Calculated properties

formula & symmetry & system & method & remark & core-level Sn 3d binding-energy shift (relative to Sn on C's site at charge 0) [eV] & initial-state part of the Sn 3d shift (relative to Sn on C's site at charge 0) [eV] & final-state (screening) part of the Sn 3d shift (relative to Sn on C's site at charge 0) [eV] \\
\hline
cubic C & Fd$\bar{3}$m & Mg$_{\mathrm{C}}$–Sn$_{\mathrm{C}}$, charge -2, atom: Sn with 6 C at 1.98 to 2.35 Å and 1 Mg at 2.29 Å, part of the defect & r2SCAN ΔSCF & such values missed their lab check, which had only other elements; one k-point can split like atoms by about 0.3 eV & -2.26 & -2.28 & 0.02 \\